Simulation summary

Compound	Symmetry	Case	Method	Remark	Result	experiment
ZnCd4S4Te	I-4	-	GGA-PBEsol	without LO-TO splitting	highest phonon wavenumber at q = 0 (without LO–TO splitting) 295 cm-1	-
orthorhombic Ti2HfO	No. 65	-	MACE-MPA-0 (machine-learned potential)	-	V/N 14.6 A^3/atom	-
hexagonal AlHf2B6	No. 191	-	r²SCAN	-	theoretical energy band gap 0.00 eV	-
hexagonal GaV4ZnC2	No. 187	in the unit cell of MgV4GaC2	r²SCAN	-	mean nearest-neighbor separation 2.216 Å; average distance from the Zn site to its 12 nearest neighbors 2.891 Å	-
YNi4Ga	Cmmm	-	r²SCAN	-	ρ(300 K) 13.4 μΩ-cm	-
monoclinic HfLu2O5	No. 15	-	SevenNet-0 (machine-learned potential)	-	enthalpy of formation -3.65 eV/atom	-
Zn2Al2S2Se3	P-3m1	-	LDA	-	C33 56.28 GPa; C44 12.54 GPa; Voigt-Reuss-Hill Poisson ratio ν_VRH 0.275	-
orthorhombic CuCoWTi	No. 47	-	r²SCAN	-	V/N 13.2 A^3/atom	-
monoclinic CuRhTe4	No. 10	-	BLYP	-	mean density of states in a window of roughly ±0.2 eV centred on EF 0.360 states/eV per atom	-
tetragonal Al4GaP5	No. 82	-	r²SCAN	without LO-TO splitting	highest phonon wavenumber at q = 0 (without LO–TO splitting) 441 cm-1	-
zinc-blende GaN	-	+2.4% biaxial strain in (110), no Poisson relaxation	PBEsol+D3(BJ)	-	theoretical energy band gap 1.40 eV	unstrained GaN (zincblende, F-43m): band gap 3.3 eV (0 K, direct)
tetragonal NbTiSr2O6	No. 87	-	PET-OMAD-S (machine-learned potential)	-	V/N 12.3 A^3/atom	-